First-principles data

## monoclinic ZrSnF6 (space group P2/c, #13)
r2SCAN+rVV10, without spin-orbit coupling, over all directions results
effective mass of electrons: 1.48 mₑ